First-principles data

Formula & Symmetry & Method & Result \\
\hline
PtTe5 & Cmmm & r2SCAN+rVV10 & average QTAIM charge of Pt -0.40 e; average QTAIM charge of Te 0.08 e \\
C2H3CuN4S & P2_1/c & r2SCAN+rVV10 & dE_g/dP -43.1 meV/GPa; calculated ∂E_g/∂(ln V) 1.04 eV; calculated slope of the minimum direct gap vs. ln(V/V_0) 0.97 eV; bulk modulus of elasticity 24.0 GPa \\